amorphous InGaZnO4 (cooled at 270 K/ps), In atom (bonded to 5 O; to 6 O without the defect; 2.58 Å from the defect) at an O vacancy holding one H (charge -1; as H on metal; the missing O was bonded to 2 In and 1 Zn; nearest metals In at 1.9 Å, In at 2.0 Å, In at 2.6 Å, Ga at 3.2 Å and Ga at 3.3 Å)
functional: r2SCAN
remark: not checked against measurements; a learned potential made the glass; metals trap two of the electrons, and in HSE06 such forms are almost never as stable as charge +1; includes a lasting rearrangement of the glass; without the cell's charged background, about 0.2 eV higher per unit of positive charge; with the core hole its sign may differ
In 1s binding energy shift in the initial-state approximation, relative to the In mean in the pristine film: 0.01 eV
change in the atom's initial-state In 1s binding energy on introducing the defect: 0.68 eV